Simulation summary

crystal, symmetry, system, experiment, theory, remark, result
SrNi2Si, R-3m, -, -, HSE12, -, calculated band gap 0.00 eV
cubic AlOSc3, Pm-3m, -, -, LDA, -, density of states within about 0.2 eV of the Fermi level 0.592 states/eV per atom; shear modulus (Hill average) 76.65 GPa; Young's modulus (Hill average) 189.3 GPa; elastic constant C11 220.3 GPa; elastic constant C12 68.38 GPa; elastic constant C44 77.10 GPa
Hf2NSn MAX phase, -, -, -, PBEsol, -, formation energy -1.15 eV/atom
rhombohedral BCl2CsO3Zn2, R32, -, -, PBEsol, -, calculated band gap 3.86 eV
monoclinic Na2S4SbSc, P2/m, -, -, r2SCAN, -, volume 21.5 Å³/atom
Sr2Ru4Si3Ge, Amm2, at 10 GPa, -, HSE06, -, density of states within about 0.2 eV of the Fermi level 0.146 states/eV per atom
triclinic FeO7P2Zn, P1, -, -, PBEsol, -, transverse speed of sound in a polycrystal 3.203 km/s; elastic Debye temperature 474.6 K
InAl4P5, R3m, at 1.5 GPa, -, HSE06, -, calculated smallest direct gap 2.878 eV
tetragonal AgPd5Te, P4/mmm, -, -, LDA, -, volume 16.3 Å³/atom
monoclinic Cu2Ga2SSe3, C2, -, -, r2SCAN, -, formation energy -0.61 eV/atom
tetragonal Co2Ti3Zn, P4/mmm, -, -, PET-OMat-S (machine-learned potential), -, volume 14.0 Å³/atom
tetragonal Au4Hg2La5Y, I4mm, -, -, PBEsol, -, lowest optical phonon at the zone centre (negative if imaginary) 16.74 cm⁻¹
PbSiS4, I-4, -, -, LDA, doubtful: it relaxed to a cell whose proportions differ from the given one's by over 8%, elastic Debye temperature 196.7 K
AgGaGeO4, I-4, -, -, r2SCAN, -, static dielectric constant 7.3
Ti2VSi3, Amm2, -, -, PBEsol, -, calculated band gap 0.00 eV
trigonal F6KLiPd, P312, on the lattice of RbLiPdF6, -, PBEsol, -, static dielectric constant 5.8
tetragonal AlKS2, I-42d, -, -, LDA, -, electron effective mass 0.30 m_e
monoclinic AlAs4GaInV, Pm, +2.4% uniaxial strain along [100], -, PBEsol+SOC, -, magnetic moment 0.25 μB/atom
rhombohedral Ga2NP, R3m, +1.5% biaxial strain in the (0001) plane, -, SevenNet-0 (machine-learned potential), -, lowest optical phonon at the zone centre (negative if imaginary) 59.71 cm⁻¹
orthorhombic rhodium monophosphide (RhP), Pnma, -, -, PBEsol, -, density of states within about 0.2 eV of the Fermi level 0.447 states/eV per atom
tetragonal Cd4SnTe5, I4/mmm, -, -, HSE06, -, volume 28.7 Å³/atom
triclinic Cd2Mg4Se5Te, P1, -, -, revTPSS, -, hole mass (harmonic mean over directions) 0.456 m_e
monoclinic AuCMn2, C2/m, -, -, PBEsol+DMFT, -, largest lasting moment of a d shell in the paramagnet 2.458 μB; largest instantaneous moment of a d shell 2.924 μB
tetragonal Al3CuP2Te2, P-4m2, -, -, PBEsol, without LO-TO splitting, highest zone-center phonon 414 cm-1
orthorhombic IrLaPt, Imma, -, -, LDA, -, formation energy -0.90 eV/atom
tetragonal Mg2P4SiSn, I-4, -, -, rVV10, -, elastic constant C13 51.47 GPa; elastic constant C33 81.26 GPa; elastic constant C44 43.20 GPa; Poisson's ratio (Hill average) 0.291; longitudinal speed of sound in a polycrystal 6.069 km/s; transverse speed of sound in a polycrystal 3.294 km/s
rhombohedral BrCl2Na, R-3m, -, -, PBEsol, -, calculated band gap 2.02 eV
orthorhombic AlGaIn2Sc8, Imm2, -, -, HSE06, -, calculated band gap 0.00 eV
orthorhombic AlB2GaN4, Amm2, +1.6% biaxial strain in the (001) plane, -, r2SCAN, -, lowest optical phonon at the zone centre (negative if imaginary) 209.3 cm⁻¹; mean lattice thermal conductivity at 300 K 38.90 W/(m K); mean lattice thermal conductivity at 300 K with a single isotope of each element 40.32 W/(m K)
orthorhombic vanadium disilicide (VSi2), Fddd, on the lattice of TiSi2, -, PBEsol, -, density of states within about 0.2 eV of the Fermi level 0.620 states/eV per atom
tetragonal Al4GaP5, I-4, -, -, r2SCAN, -, lowest optical phonon at the zone centre (negative if imaginary) 142.7 cm⁻¹; mean electronic relative permittivity 7.702; long-wavelength refractive index (mean over directions) 2.775; birefringence (extraordinary less ordinary index) -0.001
CdO, R3m, -, CdO (Fm-3m): optical gap 2.2 eV, r2SCANh, -, calculated band gap 0.82 eV